Task: estimate the PET-MAD-S 1.6 (machine-learned potential) result for Al5P3As2 (I-4m2, no. 119).
Answer: mean atomic volume 21.5 Å³ per atom

Q: What does GGA-PBE give for MnFe5Ni6 (P4/mmm) (-3% biaxial strain in the (001) plane, other dimensions held)?
A: The magnetic moment per atom is 1.39 μB per atom.

Q: What does GGA-PBE give for ZnGeN2 (P3m1, no. 156) ((10-10) in-plane biaxial strain of +2.4%, no out-of-plane cell relaxation)?
A: The average nearest-neighbour interatomic distance is 1.911 angstrom, the shortest bond length from Zn to its first coordination sphere is 2.010 angstrom and the maximum distance from Zn to its first-shell neighbors is 2.201 angstrom.

Task: estimate the GGA-PBE result for HfTaN (P4/nmm, no. 129).
Answer: E_form -0.73 eV/atom

Task: estimate the GGA-PBEsol result for Ru2IrNiSi8 (P2/m) (+0.5% biaxial strain in the (001) plane).
Answer: mean atomic volume 14.5 Å³ per atom

Task: estimate the PBEsol+D3 result for CdZnS2 (P3m1).
Answer: electron effective mass 0.15 m_0

Q: What does GGA-PBEsol give for InAlPSb (Pmm2) (-2% uniaxial strain along [001])?
A: The total energy per atom referenced to zero strain is 1.758 meV/atom and the uniaxial stress (tension positive) is -1.014 GPa.

Q: What does GGA-PBEsol give for CrB-type CaSi (Cmcm) (-3% uniaxial strain along [010], other dimensions held)?
A: The mean density of states in a window of roughly ±0.2 eV centred on EF is 0.429 states/eV per atom, the average Fermi velocity is 3.513 10⁵ m/s, the total energy per atom referenced to zero strain is 7.069 meV/atom and the uniaxial stress (tension positive) is -3.596 GPa.

Q: What does GGA-PBE give for SnFeCu2Se4 (Fmm2, no. 42) ((100) plane strained biaxially by -1.6%)?
A: The mean atomic volume is 23.1 Å³ per atom.

Q: What does HSE06 give for thortveitite-type V2Cd2O7 ((001) plane strained biaxially by -1.2%)?
A: The theoretical lowest direct band-gap energy E_dir is 4.099 eV.

Q: What does r²SCAN+rVV10 give for ScInN2 (P3m1, no. 156) (fixed YScN2 cell)?
A: The harmonic mean of the directional hole effective masses is 0.446 m_0.

Q: What does r²SCAN give for InSe (P6_3/mmc, no. 194) (remark: doubtful)?
A: The average Fermi velocity is 6.365 10⁵ m/s.